rhombohedral Br$_6$CdTi (R$\bar{3}$, no. 148) by BEEF-vdW -> wavenumber of the lowest-lying optical phonon at the Brillouin zone centre (negative if imaginary) 10.19 cm⁻¹